Calculated properties

1. low-cristobalite SiO₂(101) (single-silanol coverage: 4.9 nm⁻²), band of the symmetric C-H stretch of CH3 bonded to Hf (one mode per cell) at the reacting site after the step O-H* + HfCp2Me2 → O-Hf(C5H5)2Me* + CH4, cell area 1.6 nm²: GGA-PBEsol (remark: not checked against measurements; the product may have lower forms) infrared intensity I_⊥ (per cell, field perpendicular to the surface plane) 3.4 km/mol